GaMo3B3 in Imm2, No. 44 by optPBE-vdW → density of electronic states g(E) within roughly 0.4 eV on either side of the Fermi level 0.390 states/eV per atom
Ti2IrRhCo2Al2 in P-4m2 by PBEsol → density of electronic states g(E) within roughly 0.4 eV on either side of the Fermi level 0.578 states/eV per atom, spin polarization ratio near the Fermi energy 30.32 %, maximum site-projected spin moment 0.891 μB